Simulation summary

Task: estimate the LDA result for rocksalt barium telluride (space group Fm-3m) (+1.5% strain applied along the [110] axis).
Answer: calculated Eg^dir 2.119 eV

Task: estimate the WC result for Al3IrNiRh (space group P4mm).
Answer: D(E) averaged from about 0.2 eV below to about 0.2 eV above EF 0.422 states/eV per atom

Q: What does MACE-MPA-0 (machine-learned potential) give for B2TaZr (space group P4/mmm)?
A: The Hill shear modulus is 130.8 GPa, the Young's modulus E in the Hill approximation is 328.1 GPa, the c11 is 383.1 GPa, the c12 is 192.2 GPa, the c13 is 91.97 GPa and the c33 is 484.7 GPa.

Experimentally, unstrained GaAs (zincblende, F-43m) has a band gap of 1.4 eV.
Task: estimate the HSEsol result for zinc-blende GaAs (space group F-43m) (+2.25% shear strain between [110] and [001]).
Answer: calculated Eg^dir 1.090 eV